Computed values

When AcNiRuO6 (P312) is calculated with r2SCAN+U, the energy above hull (E_hull) is 23 meV atom⁻¹, the calculated density is 6.76 g/cm3 and the formation energy with SOC is -1.831 eV atom⁻¹.